{"formula": "tetragonal La2ZnO2", "sg": "I4/mmm", "xc": "phonons alone in r²SCAN, at 300 K", "mean free path of electrons at 300 K in r2SCAN [nm]": 4.4}
{"formula": "B1 LaSe", "xc": "phonons alone in r²SCAN, at 300 K", "mean free path of electrons at 300 K in r2SCAN [nm]": 5.8}
{"formula": "Tb3Dy2Te6", "sg": "C2/m", "xc": "phonons alone in r²SCAN, at 300 K", "mean free path of electrons at 300 K in r2SCAN [nm]": 5.5}
{"formula": "orthorhombic Y4ThAs5", "sg": "Immm", "xc": "phonons alone in r²SCAN, at 300 K", "mean free path of electrons at 300 K in r2SCAN [nm]": 15.5}
{"formula": "monoclinic Zr2CuGe2", "sg": "C2/m", "xc": "phonons alone in r²SCAN, at 300 K", "mean free path of electrons at 300 K in r2SCAN [nm]": 5.2}
{"formula": "cubic ScHf6N8", "sg": "Fm-3m", "xc": "phonons alone in r²SCAN, at 300 K", "mean free path of electrons at 300 K in r2SCAN [nm]": 10.3}
{"formula": "hexagonal Th7Ir3", "sg": "P63mc", "xc": "phonons alone in r²SCAN, at 300 K", "mean free path of electrons at 300 K in r2SCAN [nm]": 1.1}
{"formula": "monoclinic Sc5HfN5", "sg": "C2/m", "xc": "phonons alone in r²SCAN, at 300 K", "mean free path of electrons at 300 K in r2SCAN [nm]": 9.8}
{"formula": "hexagonal LaRhSn", "sg": "P-62m", "xc": "phonons alone in r²SCAN, at 300 K", "mean free path of electrons at 300 K in r2SCAN [nm]": 2.3}
{"formula": "tetragonal BaAgGa6", "sg": "P4/mmm", "xc": "phonons alone in r²SCAN, at 300 K", "mean free path of electrons at 300 K in r2SCAN [nm]": 7.3}
{"formula": "monoclinic Y2Zr3Si4", "sg": "P21/c", "xc": "phonons alone in r²SCAN, at 300 K", "mean free path of electrons at 300 K in r2SCAN [nm]": 3.8}
{"formula": "orthorhombic Ca2CuSi", "sg": "Amm2", "xc": "phonons alone in r²SCAN, at 300 K", "mean free path of electrons at 300 K in r2SCAN [nm]": 8.4}
{"formula": "hexagonal LaPt5", "sg": "P6/mmm", "xc": "phonons alone in r²SCAN, at 300 K", "mean free path of electrons at 300 K in r2SCAN [nm]": 5.1}
{"formula": "ScZrOs2", "sg": "Fm-3m", "xc": "phonons alone in r²SCAN, at 300 K", "mean free path of electrons at 300 K in r2SCAN [nm]": 23.5}
{"formula": "cubic IrCuAl2", "sg": "Fm-3m", "xc": "phonons alone in r²SCAN, at 300 K", "mean free path of electrons at 300 K in r2SCAN [nm]": 9.9}
{"formula": "rhombohedral Hf5Al2C3", "sg": "R-3m", "xc": "phonons alone in r²SCAN, at 300 K", "mean free path of electrons at 300 K in r2SCAN [nm]": 10.8}
{"formula": "ScMg2Ni", "sg": "Cmcm", "xc": "phonons alone in r²SCAN, at 300 K", "mean free path of electrons at 300 K in r2SCAN [nm]": 5.3}
{"formula": "rhombohedral Sr2Pd2Ag15", "sg": "R-3m", "xc": "phonons alone in r²SCAN, at 300 K", "mean free path of electrons at 300 K in r2SCAN [nm]": 19.0}
{"formula": "rock-salt TiC", "sg": "Fm-3m", "xc": "phonons alone in r²SCAN, at 300 K", "mean free path of electrons at 300 K in r2SCAN [nm]": 23.2}
{"formula": "monoclinic BaCdIn", "sg": "C2/m", "xc": "phonons alone in r²SCAN, at 300 K", "mean free path of electrons at 300 K in r2SCAN [nm]": 4.2}
{"formula": "Sr2Ag5Cd5", "sg": "Pmmm", "xc": "phonons alone in r²SCAN, at 300 K", "mean free path of electrons at 300 K in r2SCAN [nm]": 10.6}
{"formula": "tetragonal HfPd15Pb4", "sg": "P4/mmm", "xc": "phonons alone in r²SCAN, at 300 K", "mean free path of electrons at 300 K in r2SCAN [nm]": 13.8}
{"formula": "Cs2PdAg2", "sg": "Immm", "xc": "phonons alone in r²SCAN, at 300 K", "mean free path of electrons at 300 K in r2SCAN [nm]": 10.6}
{"formula": "monoclinic Zr8C3N4", "sg": "C2/m", "xc": "phonons alone in r²SCAN, at 300 K", "mean free path of electrons at 300 K in r2SCAN [nm]": 10.6}